First-principles data

With ωB97M-V/SMD//B3LYP-D4, we obtain for the second transition state in the aqueous cleavage of the Hf-N bond of HfF3-NH2 (a cluster model of the oxidised surface of a nitride of Hf) by H2O2 (keeping its O-O bond) (3 further explicit waters, etchant at 1 mol/L, a path on which the metal first binds the new group; at this point: 3 H transfers) a Hf-N Wiberg bond order (bond to the leaving group) of 0.34, an intrinsic atomic orbital charge on the central Hf of 1.83 e and an intrinsic atomic orbital charge on the leaving N of -0.80 e.